When C1 Se2 in P$\bar{3}$m1 is calculated with DFT-HSE06 (remark: doubtful: it includes the strain energy of another functional's geometry), the E$_{form}$ is 1.61 eV atom⁻¹.
When Co1 Ge2 V3 in P3m1 is calculated with DFT-r2SCAN (remark: doubtful: it includes the strain energy of another functional's geometry), the E$_{form}$ is -0.20 eV atom⁻¹.
We ran SevenNet-l3i5 (machine-learned potential) on Ga2 In2 Se1 Te3 in R3m and found that its E$_{form}$ is -0.29 eV atom⁻¹.
We ran TPSS on Hf2 Pd1 Sb3 in P$\bar{4}$m2 and found that its E$_{form}$ is -0.51 eV atom⁻¹.
We ran DFT-PBEsol on Mn3Sn2O2 in R-3m and found that its E$_{form}$ is -0.68 eV atom⁻¹.
We ran rMS-RPBEl on Ge1 Sn4 Te5 in R$\bar{3}$m (remark: doubtful: it includes the strain energy of another functional's geometry) and found that its E$_{form}$ is -0.22 eV atom⁻¹.
When MgNiPt3S5O3 in Cm is calculated with DFT-r2SCAN, the E$_{form}$ is -0.63 eV atom⁻¹.
We ran DFT-r2SCAN on As1 C1 Nb3 in Cmcm and found that its E$_{form}$ is -0.70 eV atom⁻¹.
We ran AM05 on Al1 Ca4 Zn2 in R$\bar{3}$m (remark: doubtful: it includes the strain energy of another functional's geometry) and found that its E$_{form}$ is -0.11 eV atom⁻¹.
We ran PET-OMat-S (machine-learned potential) on Hf1 Mo1 N6 Zr4 in C2/m and found that its E$_{form}$ is -1.31 eV atom⁻¹.
We ran BLYP on Cs1 Li1 O4 Os1 in I$\bar{4}$ and found that its E$_{form}$ is -1.66 eV atom⁻¹.
We ran PBEsol+D3 on Ca1 Hg1 K1 Sb1 in P$\bar{4}$3m (remark: doubtful: it includes the strain energy of another functional's geometry) and found that its E$_{form}$ is -0.64 eV atom⁻¹.